DFT results

formula, symmetry, method, result
ordered Cd0.75Zn0.25Te, Pmm2, DFT-r2SCAN, lowest ω_opt(Γ) (< 0 if imaginary) 33.48 1/cm
Ca2Rh3Cu, R-3m, PET-OMat-S (machine-learned potential), ΔHf -0.37 eV/atom
ordered In0.2Al0.8Sb, I-4m2, DFT-HSE06, computed electronic band gap 1.69 eV
Nb3Mo2, Fmmm, SG4, cell volume per atom 16.5 A^3/atom